Computed values

In4GaP5 (R3m), (11-20) surface, 6.2 Å film by PBE => electron affinity 4.55 eV
Al5PAs3Sb (R3m), (11-20) surface, 4.1 Å film by PBE => electron affinity 3.70 eV
CuPt-ordered Ga2PAs (11-20), film 6.0 angstroms in thickness by WC+SOC => electron affinity 4.87 eV
diamond cubic silicon (3 1 1) (Fd-3m), 9.8 Å layer with hydrogen surface passivation by PBE => electron affinity 3.68 eV
InAlP2 (R3m), (11-20) surface, 6.0 Å film by HSE06 => electron affinity 4.59 eV
rutile germanium dioxide (0 0 1) (P42/mnm), film 5.8 angstroms in thickness by PBEsol => electron affinity 5.93 eV
cadmium germanium arsenide (CdGeAs2), thin (110)-oriented layer, ≈8-Å-thick layer with the outermost As substituted by N, indices in the ordered crystal's lattice basis by PBE+D3 => electron affinity 4.25 eV
ZnO (F-43m), (110) surface, 8.2 Å film by HSE06@PBE => electron affinity 4.66 eV [experiment: ZnO (hexagonal, P63mc): electron affinity 4.57 eV]
Ga2TeSe, 2D form by PBE (remark: doubtful) => electron affinity 4.35 eV
Ga3As2P (1 0 0) (I-4m2), film 6.0 angstroms in thickness by PBE0@PBE => electron affinity 4.25 eV
WSSe (R3m), 2D form, 1-layer by optB86b-vdW (remark: doubtful) => electron affinity 4.15 eV
gold(I) bromide (AuBr) (P42/ncm), 2D form, layer count 2 by PBE0@PBE => electron affinity 2.83 eV
In2GaTe2Se (P3m1), (11-20) surface, 8.4 Å film by r2SCAN => electron affinity 4.62 eV
Sr2PbO4-type cadmium stannate (0 1 0), film 15.2 angstroms in thickness by PBE => electron affinity 5.37 eV
hexagonal zinc selenide (11-20), film 6.1 angstroms in thickness by r2SCAN+D4 => electron affinity 3.37 eV [experiment: ZnSe (cubic, F-43m): electron affinity 4.09 eV]
alpha-cristobalite SiO2 (P41212), (100) surface, 7.4 Å film by MS2 => electron affinity 1.97 eV [experiment: SiO2 (amorphous): electron affinity 0.9 eV (298 K)]